Calculated properties

* extra H atom placed interstitially in amorphous In-Ga-Sn-Zn oxide with In:Ga:Sn:Zn = 2:1:1:2, realization no. 4 of the 145-atom cell: r²SCAN + transition-state theory (remark: a learned potential made the glass; the activation energy is too high, to judge by measurements on In-Ga-Zn oxides) log10(D [cm²/s]) (q = +1, T = 100 °C) -18.1, log10(D [cm²/s]) (q = +1, T = 200 °C) -14.5, log10(D [cm²/s]) (q = +1, T = 300 °C) -12.2, log10(D [cm²/s]) (q = +1, T = 400 °C) -10.6